amorphous InGaZnO4 (cooled at 3 K/ps), O atom (bonded to 2 In and 1 Ga; 3.99 Å from the defect) at an O vacancy holding one H (charge -1; as H on metal; the missing O was bonded to 1 In, 1 Ga and 2 Zn; nearest metals Ga at 1.2 Å, Ga at 1.7 Å, Ga at 2.8 Å, Zn at 3.0 Å and In at 3.3 Å) | LAK on r²SCAN geometries (remark: such values missed their lab check; a learned potential made the glass; it may ionize in a larger cell; metals trap two of the electrons, and in HSE06 such forms are almost never as stable as charge +1) | ¹⁷O quadrupolar coupling constant C_Q 4.35 MHz
amorphous In-Ga-Zn-O (In:Ga:Zn = 1:3:2), O atom (bonded to 2 Ga and 1 Zn at 1.82 to 2.00 Å) (the lower in coupling of 2 such), quenched, defect-free, sample ID 1 | r²SCAN with semicore states (remark: such values missed their lab check; a learned potential made the glass) | ¹⁷O quadrupolar coupling constant C_Q 4.37 MHz